| Formula | Symmetry | Theory | Result |
|---|---|---|---|
| TlCrS2 | P21/m | r²SCAN | nearest neighbours (Cr–S) 2.41 Å; nearest neighbours (Tl–S) 2.94 Å |
| orthorhombic Ti$_6$ZnIn$_5$ | Cmmm | r²SCAN | nearest neighbours (Ti–In) 2.90 Å; nearest neighbours (Zn–In) 2.90 Å; nearest neighbours (Ti–Ti) 2.93 Å; nearest neighbours (In–In) 2.94 Å |